Relaxed structures from a DFT study of the reaction Al(CH3)2Cl* → Al(CH3)2* + Cl* on Al-terminated RuAl(100) precovered with 2.5 Me-amd per nm²

They can include metastable forms and reference structures, such as a clean host or a free molecule. Learned potentials proposed many of the starting structures, and made any amorphous part.

A slab (Al72C16H36N8Ru54), relaxed in rev-vdW-DF2 with the first 72 atoms held:
186
Lattice="12.6974 0 0 0 12.6974 0 0 0 27.5" pbc="T T F"
Al 0 0 6
Al 4.233 0 6
Al 8.465 0 6
Al 2.116 2.116 6
Al 6.349 2.116 6
Al 10.581 2.116 6
Al 0 4.233 6
Al 4.233 4.233 6
Al 8.465 4.233 6
Al 2.116 6.349 6
Al 6.349 6.349 6
Al 10.581 6.349 6
Al 0 8.465 6
Al 4.233 8.465 6
Al 8.465 8.465 6
Al 2.116 10.581 6
Al 6.349 10.581 6
Al 10.581 10.581 6
Ru 2.116 0 7.496
Ru 6.349 0 7.496
Ru 10.581 0 7.496
Ru 0 2.116 7.496
Ru 4.233 2.116 7.496
Ru 8.465 2.116 7.496
Ru 2.116 4.233 7.496
Ru 6.349 4.233 7.496
Ru 10.581 4.233 7.496
Ru 0 6.349 7.496
Ru 4.233 6.349 7.496
Ru 8.465 6.349 7.496
Ru 2.116 8.465 7.496
Ru 6.349 8.465 7.496
Ru 10.581 8.465 7.496
Ru 0 10.581 7.496
Ru 4.233 10.581 7.496
Ru 8.465 10.581 7.496
Al 0 0 8.993
Al 4.233 0 8.993
Al 8.465 0 8.993
Al 2.116 2.116 8.993
Al 6.349 2.116 8.993
Al 10.581 2.116 8.993
Al 0 4.233 8.993
Al 4.233 4.233 8.993
Al 8.465 4.233 8.993
Al 2.116 6.349 8.993
Al 6.349 6.349 8.993
Al 10.581 6.349 8.993
Al 0 8.465 8.993
Al 4.233 8.465 8.993
Al 8.465 8.465 8.993
Al 2.116 10.581 8.993
Al 6.349 10.581 8.993
Al 10.581 10.581 8.993
Ru 2.116 0 10.489
Ru 6.349 0 10.489
Ru 10.581 0 10.489
Ru 0 2.116 10.489
Ru 4.233 2.116 10.489
Ru 8.465 2.116 10.489
Ru 2.116 4.233 10.489
Ru 6.349 4.233 10.489
Ru 10.581 4.233 10.489
Ru 0 6.349 10.489
Ru 4.233 6.349 10.489
Ru 8.465 6.349 10.489
Ru 2.116 8.465 10.489
Ru 6.349 8.465 10.489
Ru 10.581 8.465 10.489
Ru 0 10.581 10.489
Ru 4.233 10.581 10.489
Ru 8.465 10.581 10.489
Al 6.341 6.352 11.948
Al 0.006 8.461 11.947
Al 0.007 0.008 11.956
Al 2.107 2.135 11.989
Al 6.341 2.109 11.957
Al 10.589 2.121 11.969
Al 0.002 4.224 11.957
Al 4.224 4.214 11.973
Al 8.462 4.228 11.953
Al 10.588 6.34 11.955
Al 2.122 6.367 11.975
Al 4.227 8.446 11.975
Al 8.457 8.473 11.955
Al 2.125 10.6 11.972
Al 6.347 10.589 11.957
Al 10.584 10.585 11.952
Al 4.242 12.679 11.988
Al 8.457 12.692 11.969
Ru 2.137 0.034 13.534
Ru 10.572 0.022 13.504
Ru 4.211 2.082 13.536
Ru 8.474 2.092 13.506
Ru 6.314 4.234 13.503
Ru 10.571 4.208 13.539
Ru 2.139 4.268 13.528
Ru 4.21 6.316 13.538
Ru 8.467 6.348 13.514
Ru 0.028 6.351 13.514
Ru 2.137 8.498 13.532
Ru 6.32 8.463 13.514
Ru 10.577 8.464 13.514
Ru 4.211 10.546 13.526
Ru 0.035 10.581 13.5
Ru 8.476 10.604 13.538
Ru 6.356 0 13.555
Ru 12.689 2.116 13.557
Al 6.347 2.125 14.732
Al 0.024 4.235 14.726
Al 8.431 4.21 14.736
Al 10.601 6.335 14.75
Al 6.331 6.35 14.73
Al 0.016 8.466 14.726
Al 8.443 8.477 14.75
Al 6.328 10.58 14.725
Al 10.618 10.603 14.734
Al 0.001 12.688 14.732
Al 10.542 2.088 14.949
Al 2.131 2.178 14.939
Al 4.2 4.173 14.944
Al 2.145 6.411 14.945
Al 4.201 8.408 14.944
Al 2.147 10.64 14.94
Al 4.215 12.635 14.939
Al 8.505 0.026 14.95
N 8.852 0.098 16.902
N 10.185 2.03 16.903
N 2.242 2.47 16.898
N 4.111 3.887 16.904
N 2.241 6.706 16.901
N 4.109 8.124 16.904
N 2.237 10.913 16.899
N 4.095 12.345 16.897
H 5.997 0.499 17.021
H 0.337 1.623 17.011
H 11.292 3.798 17.048
H 0.33 5.879 17.012
H 0.689 9.517 17.047
H 8.152 10.83 16.976
H 5.679 5.26 17.062
H 5.649 9.526 17.059
C 3.14 11.664 17.549
C 9.483 1.089 17.552
C 3.2 3.143 17.552
C 3.205 7.374 17.552
C 5.149 0.279 17.688
C 1.177 1.852 17.686
C 10.641 3.181 17.683
C 5.154 4.53 17.698
C 1.169 6.101 17.69
C 5.137 8.79 17.698
C 1.217 10.236 17.693
C 8.462 11.616 17.68
H 9.801 3.83 17.997
H 4.829 1.233 18.141
H 5.921 3.811 18.051
H 5.914 8.09 18.063
H 0.449 10.933 18.084
H 1.489 0.905 18.158
H 1.468 5.149 18.165
H 9.305 11.21 18.268
H 7.618 11.8 18.366
H 0.788 2.523 18.471
H 0.779 6.778 18.47
H 1.635 9.668 18.54
H 5.526 12.319 18.49
H 11.211 2.896 18.582
H 4.761 5.074 18.57
H 4.728 9.336 18.563
C 9.399 1.17 19.063
C 3.258 3.069 19.069
C 3.284 7.283 19.065
C 3.076 11.734 19.064
H 9.075 2.175 19.37
H 4.294 3.057 19.428
H 2.767 6.397 19.447
H 4.327 7.24 19.401
H 2.037 11.739 19.417
H 8.697 0.446 19.481
H 10.386 0.997 19.525
H 2.756 2.175 19.45
H 2.769 3.944 19.53
H 2.827 8.165 19.545
H 3.567 10.861 19.526
H 3.57 12.63 19.452
